Simulation summary

PET-MAD-S 1.6 (machine-learned potential) run on Zn₂Ca₃Sr (P4mm, tetragonal), (110) slab, 5.3 Å slab finished: E_surf = 0.55 J/m^2
BEEF-vdW run on Al₄NbTi₂Ta (I4/mmm, tetragonal) (remark: doubtful: it includes the strain energy of another functional's geometry) finished: formation enthalpy = -0.34 eV atom⁻¹
DFT-LDA run on PtN2 (Pa-3) finished: directionally averaged hole effective mass (harmonic mean) = 0.278 m0
r2SCAN+D3(BJ) run on Zr₂Hf₂S₅Se₃ (P3m1, trigonal) finished: unit-cell parameter a = 3.694 Å, c lattice constant = 23.95 Å
r²SCAN run on InGa4NAs4 (Cm), neutral Ga-on-As antisite (site 2 of 4), 30-atom cell, from the pure elements finished: formation enthalpy = 1.60 eV
PBEsol+U+SOC run on PuCl3 (P63/m), (0001) surface, 8.3 Å film finished: EA = 3.82 eV
HSE run on CsRbNa2Cu2P2 (Pm) finished: mixing energy relative to CsNaCuP and RbNaCuP in the P21/m structure = 4.332 meV/atom
DFT-LDA run on Au5Sn (R32), Sb substituting for Au (next to 9 Au and 3 Sn), 1 in 20 (remark: doubtful: it includes the strain energy of another functional's geometry) finished: substitution energy = 0.59 eV
GGA-PBEsol run on MoRh3Zn2 (P4/mmm), (110) surface, 4.0 Å film finished: DOS within ~0.2 eV of EF = 0.985 states/eV per atom
GGA-PBEsol run on MnUO₄ (Imma, orthorhombic), neutral Mn-on-U antisite (Mn_U), pure-element reservoirs, 24-atom supercell finished: formation enthalpy = 6.15 eV
GGA-PBEsol run on ZnCd₃S₃Te (Cm, monoclinic), (010) slab, 4.1 Å slab finished: EA = 3.53 eV
r²SCAN run on CuAlTe2 (Fdd2) finished: V/N = 27.4 Å³/atom
GGA-PBEsol run on GaTi₂C (R3m, rhombohedral), (11-20) slab, 9.1 Å slab finished: E_surf = 2.53 J/m^2
PET-OMAD-S (machine-learned potential) run on CuAu₃Mg (C2/c, monoclinic), Mg-site Pb (Pb_Mg), site fraction 1/6 finished: substitution energy = 1.95 eV
r²SCAN run on La₂CaTe₃, (10-10)-cut slab, t_film ≈ 12 Å, surface ∥ parent {211}_cubic, outermost La → Lu finished: E_vac − EF = 3.76 eV
r²SCAN run on Zr2Co2Al (Immm), neutral B interstitial, 30-atom cell, from the pure elements finished: formation enthalpy = -0.19 eV
BEEF-vdW run on InAgNi₄ (F-43m, cubic), Ni-site Fe (Fe_Ni), site fraction 1/16 (remark: doubtful: it includes the strain energy of another functional's geometry) finished: substitution energy = 0.29 eV
GGA-PBEsol run on RuVNb₄ (P4/mmm, tetragonal), Ru-site Pd (Pd_Ru), site fraction 1/4 finished: DOS within ~0.4 eV of EF = 0.970 states/eV per atom
HSE run on Zn₃NiZr₂ (P6₃/mmc, hexagonal) finished: DOS within ~0.4 eV of EF = 0.573 states/eV per atom
PBEsol+DMFT run on Al₂NiRh (P4/mmm, tetragonal) finished: largest persistent d-electron local moment in the paramagnet = 0.088 μ_B, largest instantaneous d-shell moment m_inst = 1.096 μ_B
LDA (VWN) run on D022 Pt₃V (I4/mmm, tetragonal) finished: DOS within ~0.4 eV of EF = 1.005 states/eV per atom, spin polarization P close to the Fermi level = 7.68 %, highest spin magnetic moment among all atomic sites = 0.248 μ_B [measured: Pt3V (phase not stated): ordered moment = 1 μB (for V, 1.7 K, atomically ordered)]
r²SCAN run on IrNb₈ (I4/mmm, tetragonal), (110) slab, 13.7 Å slab finished: E_vac − EF = 4.56 eV
HSE run on TaLaN₂O (Fmm2, orthorhombic), N-site P (P_N) (6-fold site), site fraction 1/16 (remark: doubtful: it includes the strain energy of another functional's geometry) finished: substitution energy = 2.80 eV
r²SCAN run on YNb2O6 (C2/m), (010) surface, 5.7 Å film finished: calculated electronic band gap = 0.00 eV